GGA-PBEsol predicts that the N$_{O}$ defect (site 2 of 2) in rhombohedral GaAlO$_{3}$ (space group R3, rhombohedral) (sublattice concentration 1/24) has an energy of substitution of 5.04 eV.